| compound | space group | system | theory | remark | result |
|---|---|---|---|---|---|
| CdSnAsP | I212121 | (110) surface, ending in CdSnP2 over CdSnAs2, from the bulk band edges | r²SCAN+rVV10 | - | electron affinity 4.81 eV |
| 4H-SiC | P6_3mc | O_{i} | HSE06 | - | total magnetization for charge state q = +1 1 Bohr magnetons; total magnetization for charge state q = 0 0 Bohr magnetons; total magnetization for charge state q = -2 0 Bohr magnetons |
| ordered Ga0.75Al0.25(010) | Cmmm | terminated by a half-occupied layer of GaAl over 2 Ga | r2SCAN | - | surface relaxation Δz of the outer Ga atoms (relative to the slab center, outward positive) -0.03 angstrom; surface relaxation Δz of the outer Al atoms (relative to the slab center, outward positive) -0.51 angstrom |
| rhombohedral Sb2Te3(01-18) | - | terminated by Te over Sb, from the bulk band edges | HSE06 | - | electron affinity 4.20 eV |
| hafnon (HfSiO4) | - | F_{O}-P_{Si} | r2SCAN | the host may rearrange around F_O(-1) | Eb ((F_{O}–P_{Si})⁰ formed from F_{O}⁻ + P_{Si}⁺, positive if bound) 2.11 eV |
| CaGeO3 perovskite | Pnma | Ca vacancy | HSE06 | - | ε(2−/2+) − Ev 1.10 eV; Ec − ε(2−/2+) 2.79 eV |
| Gd2OSe2(100) | Pnma | terminated by Se over Gd, from the bulk band edges | HSE06 | - | electron affinity 3.01 eV |
| Sr2N | R-3m | diffusion of interstitial Sr, path: the easiest | r²SCAN+rVV10 on a learned potential's paths | - | migration barrier Em 0.42 eV |